Computed values

Formula	Space group	Theory	Energy of mixing from Cu2AlGaO4 and Cu2AlInO4 in the P2/m structure [meV/atom]
monoclinic Cu4Al2InGaO8	C2/m, no. 12	RPA@r2SCAN	12.34